Cu2GeO3 (Cc) was studied in HSE, where its cell length a equals 5.736 Å, its b-axis lattice constant equals 10.56 Å, its lattice parameter c equals 5.398 Å and its β angle of the conventional unit cell equals 108.8 degrees.
Within r²SCAN, Sn substituting for Ga in La4Ga2Al (R-3m) (1 in 8) is found to have a cell length a of 5.312 Å, a lattice parameter c of 25.89 Å, an average bond length at the dopant site (11 nearest neighbors) of 3.479 Å and a change in average atomic volume of 1.702 %.